Simulation summary

We ran r2SCAN meta-GGA on one absorbed water molecule (undissociated or split into a hydroxyl pair) in amorphous InGaZnO$_4$ at a reduced mass density of 4.75 g/cm³ (Fermi level at the conduction band minimum, against water vapour) (remark: a learned potential made the glass; not checked against measurements, and a related check on crystals missed; without dispersion) and found that its standard deviation over sites beside voids of the formation energy (charge 0, as two hydroxyls) is 0.35 eV and its standard deviation over sites beside voids of the formation energy (charge 0, as a whole molecule) is 0.18 eV.
When an isolated slab with 6 metal-atom layers built from bulk ferroelectric Pca21 HfO$_2$ in the (001) orientation (c as the polar axis, 1×2 supercell of area 52 Å², positive and negative faces capped with 2 OH⁻ and 2 H⁺ respectively, 1 Hf replaced by Ti in the cation layer nearest the negative face) is calculated with PBEsol on r2SCAN+rVV10 geometries (remark: the same calculation in r2SCAN+rVV10 missed its lab check), the segregation energy from the film's middle (negative if favorable) is -0.598 eV per Ti.